Within ωB97X-D3(BJ), gaseous GeCl3(hfac)⁺ (doublet, cation of: trichloro(hexafluoroacetylacetonato)germane) is found to have a min. Ge-Cl distance (centre to ligand) of 2.064 Å, a maximum Ge–Cl distance (central atom to ligand) of 2.077 Å, a min. Ge-O distance (centre to ligand) of 1.950 Å, a maximum Ge–O distance (central atom to ligand) of 3.000 Å, a minimum Cl-Ge-Cl angle of 113 degrees and a largest angle subtended at Ge by two Cl atoms of 120 degrees.